## gas-phase reaction Mo(CO)5 + Si(OH)2(OSiH3)2 → MoH(OSi(OH)(OSiH3)2)(CO)5, second reactant: a molecular model of a geminal silanol; surface modeled: silica
transition-state theory with Eckart tunneling on PW6B95-D3(BJ)//ωB97X-D3(BJ) results
remark: not checked against measurements
log10 of the rate constant in cm³ molecule⁻¹ s⁻¹ (100 °C, high-pressure limit): -25.9
log10 of the rate constant in cm³ molecule⁻¹ s⁻¹ (200 °C, high-pressure limit): -23.9
log10 of the rate constant in cm³ molecule⁻¹ s⁻¹ (300 °C, high-pressure limit): -22.6
log10 of the rate constant in cm³ molecule⁻¹ s⁻¹ (400 °C, high-pressure limit): -21.6

## gaseous RuCpEt(CO), name: carbonyl(cyclopentadienyl)(ethyl)ruthenium
ωB97M-V without VV10//ωB97X-D3(BJ) results
remark: not checked against measurements
mean static electronic polarizability: 18.6 Å³

## triply Si-backbonded Si dangling-bond defect with additional F close to where Al2O3 meets the (001) face of silicon, at a depth of 0.6 Å in Si, measured from interface 2 between its lower (001) face and Al2O3
HISS results
remark: one site in one model; the site was built around H, so may be tight; a lower structure may be missing; not checked against measurements
binding energy (positive if bound) relative to a free F atom (charge 0 before and after): 5.87 eV
binding energy (positive if bound) relative to a free F atom (Fermi level at the VBM of Si): 5.74 eV
binding energy (positive if bound) relative to a free F atom (Fermi level at mid-gap of Si): 5.87 eV
binding energy (positive if bound) relative to a free F atom (Fermi level at the CBM of Si): 5.57 eV

## amorphous InGaO_x (In/Ga = 1/2), O atom (bonded to 1 In and 2 Ga; 3.95 Å from the defect) at interstitial H (charge -1; as H on metal; nearest metals In at 1.9 Å, In at 1.9 Å, Ga at 2.7 Å, Ga at 2.8 Å and Ga at 3.3 Å)
LAK on r2SCAN geometries results
remark: such values missed their lab check; a learned potential made the glass; usually not the lowest form at this charge
quadrupole coupling C_Q of ¹⁷O: 4.05 MHz

## wet chemical oxidation of the Ge-Si bond in SiGe (cluster model Ge(GeH3)2(OH)-SiH3) by HO2⁻ in water, 3 extra explicit H2O, [etchant] = 1 M, multistep oxidation pathway
LC-ωPBE-D3(BJ)/SMD//B3LYP-D4 results
remark: this method missed its lab check
Gibbs energy of the reactant complex relative to the separated reactants (25 °C): 7.9 kJ/mol
Gibbs energy of the first transition state relative to the separated reactants (Si-O forms, 25 °C): 29.8 kJ/mol
Gibbs energy of the first intermediate relative to the separated reactants (with the bond whole, 25 °C): 13.1 kJ/mol
Gibbs energy of the second intermediate relative to the separated reactants (with the bond broken and nothing in its place, 25 °C): 25.4 kJ/mol
Gibbs energy of the third transition state relative to the separated reactants (Ge-O forms and O-O breaks, 25 °C): 54.1 kJ/mol
Gibbs energy of the product complex relative to the separated reactants (25 °C): -437.0 kJ/mol

## Ir(PF3)3/IrAl(110) with mixed Al/Ir termination
rev-vdW-DF2 results
remark: this method missed its lab check
formation energy (against Ir(s), HF(g), PH3(g) and H2(g)): -7.59 eV

## GaF3(01-12) at its fivefold site, reaction GaCl3* → Ga vacancy + GaCl3(g) at a top Ga atom (originally bonded to 5 F), 2.01 nm² supercell
RPBE//r2SCAN+rVV10 results
remark: not checked against measurements; a state may be metastable
desorption energy of the etch product: 0.70 eV

## gas-phase dissociation SiF(OMe) → Si(OMe) + F
CCSD(T)//ωB97X-D3(BJ) results
remark: not checked against measurements
bond dissociation energy at 0 K: 6.52 eV

## surface step CHNC(CH3)NC* + O* → CNC(CH3)NC* + OH* on the (0001) face of ruthenium
harmonic transition-state theory on optB88-vdW//rev-vdW-DF2 results
remark: the same calculation in rev-vdW-DF2 missed its lab check on barriers
log10 of the forward rate constant in s⁻¹ (200 °C, per site at unit coverages): -4.0
log10 of the forward rate constant in s⁻¹ (300 °C, per site at unit coverages): -1.0
log10 of the forward rate constant in s⁻¹ (400 °C, per site at unit coverages): 1.1
log10 of the backward rate constant in s⁻¹ (300 °C, per site at unit coverages): 1.7

## methyl-functionalized amorphous SiO2 (model of SiOCH) with 2.8 Si-CH3/nm² and 1.4 OH/nm², reaction O-H* + MoCl5 → O-MoCl4* + HCl at a full inhibitor layer of bis(dimethylamino)dimethylsilane (bound by SiMe2(NMe2)2 + H* → SiC4H12N* + C2H7N; 0.7 per nm²), 1.45 nm² surface unit cell, gas-phase pressure of 10 Pa
transition-state theory on rev-vdW-DF2//r2SCAN+rVV10 results
remark: not checked against measurements; its electronic state is in doubt; one patch of a glass that a learned potential made; the slab may have a lower form; with estimated vibrations
log10 of the reverse rate constant in s⁻¹ (400 °C): 4.9
log10 of the reaction probability per collision (400 °C): -16.3

## bare TiN(100) surface, bis(ethylcyclopentadienyl)ruthenium adsorbed on a full inhibitor layer of HCOOH (bound by HCOOH → CHO2* + ½ H2; 5.6 per nm²), less one molecule per cell,, surface cell area 1.78 nm²
transition-state theory on rev-vdW-DF2//r2SCAN+rVV10 results
remark: not checked against measurements; with estimated vibrations
Arrhenius activation energy of molecular desorption (250 °C): 0.66 eV
log10 of the rate constant of molecular desorption in s⁻¹ (150 °C): 10.4
log10 of the rate constant of molecular desorption in s⁻¹ (250 °C): 11.9
log10 of the rate constant of molecular desorption in s⁻¹ (350 °C): 12.9

## rutile GeO2, C_i diffusion, path: the lowest for long-range travel, charge +2
HSE results
remark: not checked against measurements
migration barrier: 3.33 eV
migration volume (positive if pressure raises the barrier): 1.4 Å³
slope of the migration barrier with tensile biaxial strain in the (001) plane: 8 meV/%
slope of the migration barrier with tensile strain under uniaxial stress along [100] (minimum over orientations): -2 meV/%
slope of the migration barrier with tensile strain under uniaxial stress along [100] (maximum over orientations): 6 meV/%

## intermediate in the aqueous cleavage of the Ga-O bond of Ga(OH)2(H2O)-OIn(OH)2(H2O) (a cluster model of an oxide of In, Ga, Zn or Sn, such as IGZO or ITO) by H2O2 (keeping its O-O bond), 3 further explicit waters, etchant at 1 mol/L, a path on which the metal first binds the new group; at this point: with the bond whole and a new group other than water on the metal
ωB97M-V/SMD//B3LYP-D4 results
Ga-O Wiberg bond order (bond to the leaving group): 0.53
intrinsic atomic orbital charge on the central Ga: 1.37 e
intrinsic atomic orbital charge on the leaving O: -0.86 e

## Si–N bond-breaking step in wet etching of silicon nitride by aqueous OH⁻ (SiF-NH at one corner of a Si4(NH)6 cage cluster, H at the others), with 3 extra explicit water molecules and 1 M etchant, via an associative route
ωB97M-V/C-PCM//B3LYP-D4 results
remark: this method missed its lab check
Gibbs energy of the product complex relative to the separated reactants (25 °C): -114.3 kJ/mol

## amorphous InZnO_x (In/Zn = 1/1), O atom (bonded to 1 In and 2 Zn at 1.89 to 2.07 Å), defect-free quenched configuration #2
r²SCAN results
remark: such values missed their lab check; a learned potential made the glass
quadrupole coupling C_Q of ¹⁷O: 4.74 MHz
field-gradient asymmetry η: 0.11

## Al2O3 (amorphous), reaction Al-O + NH3 → Al-NH2 + H-O of one molecule with one Al-O bond, minimum from a search over such bonds
rev-vdW-DF2 on r2SCAN+rVV10 geometries results
remark: barely checked against measurements; a learned potential made the glass; probably about 0.2 eV too low, to judge by coupled cluster on molecules; the search is unsure in glasses with a metal; the molecule may have easier ways to react; includes a lasting rearrangement of the glass
transition-state energy (relative to the free gas and the empty glass): 0.46 eV

## the aqueous conversion of [Zr(H3SiO4)(OH)4(H2O)]⁻ (distorted octahedral, singlet, ligand bound by 1 O, protonated at O ×3) to [Zr(H3SiO4)(OH)4]⁻ (trigonal bipyramidal, singlet, ligand bound by 1 O, protonated at O ×3), balanced by liquid water; ligand, in any protonation state: silicate
PBE0-D3(BJ)/SMD//B3LYP-D4 with no outer waters results
remark: not checked against measurements
standard Gibbs energy change at 25 °C: -1.6 kJ/mol

## gas-phase dissociative electron attachment e⁻ + AsH2(tBu) → AsH(tBu) + H⁻
ωB97M-V//ωB97X-D3(BJ) results
remark: not checked against measurements
thermochemical threshold energy at 0 K: 2.33 eV

## amorphous Si3N4 bearing 4.3 NH2 groups and 4.3 NH groups per square nanometer, O atom (in O2; bonded to O, and to Si of the surface) of reacted O2 (split into O (on N) and O (on Si)), 0.86 nm⁻² coverage
r2SCAN+rVV10 results
remark: one small patch, and a learned potential made the glass; the surface is metastable, as it has a lower form; other products may be lower
bond length O-O: 1.62 Å
bond length O-Si (to the surface): 1.67 Å
height above the adsorbate-free surface's top heavy atom: -0.6 Å

## Al(CH3)Br2 adsorbed on Mo(111)
rev-vdW-DF2 results
remark: this method missed its lab check
adsorption energy (negative if bound): -3.72 eV
formation energy (against Al(s), HBr(g), CH4(g) and H2(g)): -5.24 eV

## wurtzite GaN, substitutional cobalt impurity at the gallium site, charge -1, spin 3/2, about C3v symmetry, nucleus: Ga with 4 N at 1.95 to 1.97 Å, 5.17 Å from the atom with the most spin
HSE results
remark: the isotropic part lacks core polarization
principal ⁶⁹Ga hyperfine value (smallest in size): -0.60 MHz
principal ⁶⁹Ga hyperfine value (middle in size): -1.03 MHz
principal ⁶⁹Ga hyperfine value (largest in size): -1.03 MHz

## gas-phase reaction GeI4 + H2O → GeI3(OH) + HI
transition-state theory on ωB97M(2)//PBE0-D3(BJ) results
remark: not checked against measurements; the barrier from the reactants' complex may be much higher
log10 of the rate per molecule in s⁻¹ under 100 Pa of the co-reactant (200 °C): -8.7
log10 of the rate per molecule in s⁻¹ under 100 Pa of the co-reactant (300 °C): -6.6
log10 of the rate per molecule in s⁻¹ under 100 Pa of the co-reactant (400 °C): -5.2

## reaction SiOC(CH3)(CHC(CH3)(O))* → acac* + Si* on Ni/Si-terminated NiSi(111), acac: acetylacetonate
r2SCAN+rVV10//rev-vdW-DF2 results
remark: the same calculation in rev-vdW-DF2 missed its lab check; the surface itself rearranges; the barrier may be too low, as DFT didn't follow the whole path
activation barrier from the adsorbed reactant: 0.42 eV

## fluorinated monoclinic HfO2(-111), with 18.3 F per nm², ligand transfer F* + HCOOH → HCOO* + HF, which hands HCOO to a top Hf atom (originally bonded to 5 F and 3 O), 1.31 nm² cell
r2SCAN+rVV10 results
remark: the product has a lower form; the starting site has a lower form; the surface is metastable, as it has a lower form
zero-point correction to the reaction energy (from the separated reactants to the separated products): -0.05 eV

## W in #229, isolated [110] nanowire with a diameter of 0.6 nm, made, 8 atoms per period
r²SCAN results
share of the bulk's bonds lost in the ideal cut (bonds of up to 3.3 Å): 46 %
share of undercoordinated atoms in the ideal cut: 100 %

## aluminum-doped HfO2, monoclinic P21/c polymorph, 12.5% cation-site substitution, 3.12% of O sites vacant as compensation, zero stress, one Hf28Al4O62 special quasirandom structure (SQS)
HSE06 on r2SCAN+rVV10 geometries results
remark: not checked against measurements; a more distorted form of the stress-free polar phase is lower
energy relative to the polar Pca21 phase: -61.2 meV per formula unit

## uncovered (111) face of CoSi2 with a terminal silicon–cobalt–silicon trilayer, Hf atom (in Cl3Hf; bonded to 3 Cl, and to 4 Si and 3 Co of the surface) of reacted HfCl4 (split into Cl3Hf (on Co and Si) and Cl (on Co and Si)), 0.91 nm⁻² coverage
r2SCAN+rVV10 results
remark: other products may be lower
height above the adsorbate-free surface's top heavy atom: 1.5 Å

## [Au(NO3)(H2O)] in water, linear, singlet, ligand bound by 1 O; ligand, in any protonation state: nitrate
ωB97M-V/SMD//B3LYP-D4 with no outer waters results
Wiberg bond order from Au to the ligand's O: 0.35
Wiberg bond order from Au to water: 0.30

## isolated Mn⁰–Sr⁰ atom pair, pair potential normalized to the Coulomb repulsion of the bare nuclei, lowest electronic state obtained
scalar-relativistic r2SCAN results
remark: not checked against measurements
screening function (2 Å apart): 0.000262
screening function (2.2 Å apart): 0.000164
screening function (2.4 Å apart): 0.000114
screening function (2.6 Å apart): 4.53e-05
screening function (2.8 Å apart): -9.21e-06
screening function (3 Å apart): -3.37e-05

## gas-phase dissociative ionization e⁻ + Ni(CO)3(CNMe) → Ni(CO)2(CNMe)⁺ + CO + 2 e⁻, CNMe: methyl isocyanide
r2SCAN-D4//ωB97X-D3(BJ) results
remark: not checked against measurements; the double hybrid and the other functionals disagree
thermochemical threshold energy at 0 K: 8.90 eV

## gaseous TeO3, name: tellurium trioxide
ωB97X-D3(BJ) results
harmonic wavenumber (mode 1 of 6 in ascending order): 189 cm-1
harmonic wavenumber (mode 2 of 6 in ascending order): 261 cm-1
harmonic wavenumber (mode 3 of 6 in ascending order): 263 cm-1
harmonic wavenumber (mode 4 of 6 in ascending order): 884 cm-1
harmonic wavenumber (mode 5 of 6 in ascending order): 939 cm-1
harmonic wavenumber (mode 6 of 6 in ascending order): 939 cm-1

## Si(100)-(2×1), with one H on each dimer atom, reaction Si-H* + Ru(C6H6)(chd) → Si-Ru(chd)(C6H6·H)* (Ru(C6H6)(chd) = (benzene)(1,3-cyclohexadiene)ruthenium), 1.18 nm² cell
rev-vdW-DF2//r2SCAN+rVV10 results
remark: r2SCAN+rVV10 missed its lab check on barriers; a higher saddle may lie on the way; a lower path may exist; an unconfirmed saddle
activation barrier (from the adsorbed state): 0.86 eV
transition-state energy (relative to the separated reactants): 0.31 eV